Calculated properties

optB88-vdW gives V₃Cr₃Ge₂ (R32, no. 155) (remark: doubtful: it includes the strain energy of another functional's geometry) a formation energy of -0.23 eV per atom.

r2SCAN+D3(BJ) gives HfTi4Se10 (P-3m1) a D_calc of 5.717 g/cm^3, an average nearest-neighbor distance of 2.572 Å, a lattice parameter a of 3.585 Å, a c lattice constant of 30.27 Å and a mean distance between the selenium site and the 3 closest atoms of 2.572 Å.

PBEsol gives TlKIn₂O₂ (Cm, no. 8) (at the lattice parameters of CsKIn₂O₂) a density of states N(E) averaged over approximately EF ± 0.2 eV of 0.063 states/eV per atom.

HSE06 predicts that Sn4SiCGe4 (P1) (at 2 GPa) has a calculated band gap of 0.65 eV.

LDA predicts that Au₂Ga₂S₃Te (C2, no. 5) has a cell volume per atom of 22.2 Å³/atom.

SevenNet-l3i5 (machine-learned potential) predicts that Sc5Hf3C8 (R-3m) has a formation energy of -0.57 eV per atom.

MACE-MPA-0 (machine-learned potential) predicts that PdNi6Si4 (P3m1) has a formation energy of -0.41 eV per atom.

HSE06 gives GaAl₃SbAs₃ (P3m1, no. 156) (+1.2% (0001) biaxial strain) a calculated lowest direct band-gap energy E_dir of 0.622 eV, a strain energy of 3.317 meV atom⁻¹ and a mean in-plane stress σ∥ (positive = tensile) of 1.807 GPa.

SevenNet-l3i5 (machine-learned potential) gives AsAuF₆ (Fm3̄m, no. 225) (remark: without LO-TO splitting) a highest Γ-point phonon frequency of 606 1/cm.

r2SCAN predicts that TaTiPt₂ (P4/mmm, no. 123) has a formation energy of -0.71 eV per atom.

MACE-MPA-0 (machine-learned potential) predicts that SrPtGa6 (P4/mmm) has an incompressibility of 63 GPa.

r2SCAN+rVV10 predicts that Cu9Zn2 (C2/m) has a density of states N(E) averaged over approximately EF ± 0.4 eV of 0.281 states/eV per atom.

PBEsol gives MgAgZn₂Te₄ (Ama2, no. 40) a calculated band gap of 0.00 eV.

rev-vdW-DF2 gives LiMgBi (Cmcm, no. 63) a cell volume per atom of 25.2 Å³/atom.

LDA predicts that zinc-blende CdS (F-43m) (+1.5% shear strain between [110] and [001]) has a calculated lowest direct band-gap energy E_dir of 0.881 eV. Measurements on unstrained CdS (sphalerite, F-43m) find a band gap of 2.42 eV (298 K).

MVS gives ordered RuAs₁.₅P₀.₅ (Pm, no. 6) a calculated lowest direct band-gap energy E_dir of 0.947 eV.

PBEsol predicts that Pt3Ir2Co5 (P3m1) has a net magnetic moment μ of 0.96 μB per atom.

M11 predicts that ScGe₂SbTe₅ (P3m1, no. 156) ((0001) in-plane biaxial strain of +2%, no out-of-plane cell relaxation) has a calculated lowest direct band-gap energy E_dir of 3.970 eV.

HSE06 predicts that Ca₂Pt₂GaSn₃ (Cm, no. 8) (at 1 GPa) has a cell volume per atom of 21.6 Å³/atom.

PBEsol gives CrPd₅Te (P4/mmm, no. 123) a cell volume per atom of 16.4 Å³/atom.

r2SCAN predicts that SrNbNO₂ (P4mm, no. 99) has a modulus of rigidity (Hill average) of 54.22 GPa, a Young's modulus E in the Hill approximation of 136.3 GPa, an energy relative to the Ima2 phase of 23.61 meV atom⁻¹, a Poisson's ratio from the Hill-averaged bulk and shear moduli of 0.257 and a polycrystalline longitudinal sound velocity of 5.555 km s⁻¹.

r2SCAN gives Pt5AlGe (P4/mmm) an elastic modulus C33 of 303.3 GPa, an elastic modulus C44 of 97.42 GPa, a Poisson's ratio from the Hill-averaged bulk and shear moduli of 0.329, a polycrystalline longitudinal sound velocity of 4.524 km s⁻¹, a transverse sound velocity vt of the polycrystalline aggregate of 2.283 km s⁻¹ and a Debye temperature derived from elastic moduli of 305.4 K.

r2SCAN gives YSe (yttrium monoselenide) (Pm3̄m, no. 221) (remark: without LO-TO splitting) a highest Γ-point phonon frequency of 132 1/cm.

r2SCAN+D3(BJ) predicts that SbS₂ (Pa3̄, no. 205) has a density of states N(E) averaged over approximately EF ± 0.4 eV of 0.588 states/eV per atom and an energy relative to the C2/m phase of 255.7 meV atom⁻¹.